Computed values

crystal & space group & method & density of states within about 0.2 eV of the Fermi level [states/eV per atom] & mean Fermi velocity [10⁵ m/s] \\
\hline
MoAg intermetallic & Cmmm, #65 & PBE & 0.722 & 5.431 \\
CsCl-type InPd & - & LDA & 0.359 & 10.16 \\